First-principles data

We ran r2SCAN on orthorhombic ordered Mg3PdAl0.5Ga0.5 (#25) (+0.5% uniaxial deformation along [010]) and found that its longest distance from Ga to its first shell of neighbours is 3.009 Å and its mean transverse strain is -0.087 %.
When monoclinic Br2GaI (#12) (at 2 GPa) is calculated with r²SCAN+D3(BJ), the longest distance from Ga to its first shell of neighbours is 2.464 Å and the change in volume is -13.65 %.
We ran HSE06 on monoclinic AgGaO8Se2 (#12) (+1.2% uniaxial deformation along [001]) and found that its longest distance from Ga to its first shell of neighbours is 1.994 Å and its mean transverse strain is -0.029 %.
We ran HSE06 on orthorhombic ordered K2LiAl0.5Ga0.5P2 (#23) (at 6 GPa) and found that its longest distance from Ga to its first shell of neighbours is 2.389 Å and its change in volume is -12.94 %.
When monoclinic AlAs4GaInSc (#6) (at 0.5 GPa) is calculated with r2SCAN, the longest distance from Ga to its first shell of neighbours is 2.484 Å and the change in volume is -0.740 %.
When Ga8Si3GeO4 (C2) (-1.5% biaxial strain in the (100) plane) is calculated with r2SCAN, the longest distance from Ga to its first shell of neighbours is 2.069 Å and the strain normal to the (100) plane is 1.149 %.
We ran r2SCAN on Au2GaSn2 (Cmc21) (-2.4% uniaxial strain along [010]) and found that its longest distance from Ga to its first shell of neighbours is 2.768 Å and its mean transverse strain is 0.952 %.
We ran r2SCAN on orthorhombic GaN3ScY (#44) (at 10 GPa) and found that its longest distance from Ga to its first shell of neighbours is 2.306 Å and its change in volume is -4.631 %.